Simulation summary

1. NbNiB [Cmcm], r2SCAN structure, axes c < a < b: r2SCAN with spin–orbit coupling ⟨vF⟩ 3.72 ×10⁵ m/s
2. (0001) surface of β-Si3N4 bearing 6.0 Si-H bonds and 6.0 NH groups per square nanometer, reaction Si-H* + aniline → Si-NHPh* + H2, 1.50 nm² surface unit cell, gas-phase pressure of 10 Pa: transition-state theory on r2SCAN+rVV10 (remark: this method missed its lab check on sticking probabilities) log₁₀ of the net reaction rate per surface site (s⁻¹) at 150 °C, side reactions ignored -20.2, log₁₀ of the net reaction rate per surface site (s⁻¹) at 250 °C, side reactions ignored -16.5, log₁₀ of the net reaction rate per surface site (s⁻¹) at 350 °C, side reactions ignored -13.9, log₁₀ of the net reaction rate per surface site (s⁻¹) at 450 °C, side reactions ignored -12.0
3. amorphous HfO2 with 6.7 OH per nm², reaction O-H* + HfCp(NMe2)3 → O-Hf(C5H5)(NMe2)2* + HNMe2 (HfCp(NMe2)3 = (cyclopentadienyl)tris(dimethylamido)hafnium) at a full inhibitor layer of acetylacetone (enol) (bound by Hacac + OH* → C5H7O2* + H2O; 3.3 per nm²), 1.19 nm² cell, gas at 10 Pa: transition-state theory on HSE06-D3(BJ)//r2SCAN+rVV10 (remark: not checked against measurements; a higher saddle may lie on the way; a surface atom is drawn up, over an unknown barrier; an unconfirmed saddle; one patch of a glass that a learned potential made; with estimated vibrations) Arrhenius activation energy of the reaction from the adsorbed state at 250 °C 2.34 eV, log k (base 10, k in s⁻¹) for the surface reaction from the adsorbed state at 250 °C -14.5, log10(k_rev/s⁻¹) at 250 °C 5.9, log10 of the reactive uptake coefficient at 250 °C -27.2
4. bare Mo(110) slab, surface Mo atom (bonded to 10 Mo, and to C of the adsorbate; level with the adsorbate-free surface's top heavy atom; one of 3 alike) beside the adsorbed product of the step NMe2* → NMe* + CH3* (earlier: NMe2 is adsorbed alone), adsorbed at an areal density of 0.89/nm²: r2SCAN on r2SCAN+rVV10 geometries (remark: the product may have lower forms) atoms-in-molecules (AIM) charge on Mo in the ground state 0.13 e, Bader charge of Mo with the core hole (hole charge included) -0.30 e, range of initial-state Mo 3d5/2 core-level shifts among like atoms (max − min) 0.09 eV
5. Cu_5 cluster adsorbed on Rh(111), unreacted with the surface: PBEsol (remark: the same calculation in r2SCAN+rVV10 missed its lab check) energy of the heaped or upright form less the flat-lying form 0.95 eV
6. amorphous indium-zinc oxide (5:1 In:Zn), In atom (neighbours O at 2.07, 2.10, 2.20, 2.22 and 2.23 Å; H at 2.11 Å; nearest metal Zn at 2.96 Å; 2.07 Å from the defect) at an O vacancy holding two H (charge +1; as two H on metals; the missing O was bonded to 3 In; nearest metals In at 2.1 Å, In at 2.1 Å, In at 2.2 Å, Zn at 3.3 Å and Zn at 3.4 Å): HSE06 on r2SCAN geometries (remark: a learned potential made the glass; the structure isn't a minimum in HSE06; this form is never the stable one in HSE06) s-orbital spin population in the atom's PAW sphere -0.002 electrons, p contribution to the atom's net spin in its projector augmented-wave (PAW) sphere -0.002 electrons, d contribution to the atomic spin moment inside the PAW sphere 0.001 electrons
7. quartz (SiO2) [#154], O vacancy, M_tot = 1 μ_B at q = +1, M_tot = 0 μ_B at q = 0, metastable state at q = 0: HISS (remark: one charge is never the lowest (negative U); such values missed their lab check) relaxation energy in charge state +1, from the equilibrium geometry of charge state 0 1.62 eV, dimensionless Huang–Rhys coupling constant S for the defect relaxing in charge state +1 from its charge 0 geometry 33, ħω_eff, charge state q = +1, along the +1/0 configuration coordinate 43 meV, relaxation energy in charge state 0, from the equilibrium geometry of charge state +1 1.61 eV, dimensionless Huang–Rhys coupling constant S for the defect relaxing in charge state 0 from its charge +1 geometry 31, ħω_eff, charge state q = 0, along the +1/0 configuration coordinate 44 meV
8. Ta2Si [#140], interstitial C atom: PBEsol (remark: not checked against measurements) formation energy above that of the most favorable C site, at the Ta-rich extreme where the formation energy of a native defect falls to zero 2.78 eV, formation energy above that of the most favorable C site, at the Si-rich extreme where the formation energy of a native defect falls to zero 0.00 eV, relative formation energy of C (most stable site = 0) at chemical potentials midway between the two limits 0.84 eV